DFT results

pristine p(2×2)-reconstructed Ge(100) with buckled dimers, surface Ge atom (bonded to 3 Ge, and to W of the adsorbate; 0.4 Å below the adsorbate-free surface's top heavy atom; one of 2 alike) beside the adsorbed product of the step WF5* → WF4* + F* (earlier: WF6 dissociates at its bond to F), surface concentration Γ = 0.78 nm⁻² by r²SCAN+rVV10 (remark: the product may have lower forms) → shortest Ge-Ge bond distance 2.46 Å, largest bond length d(Ge–Ge) 2.52 Å, bond length between surface Ge and adsorbate W 2.63 Å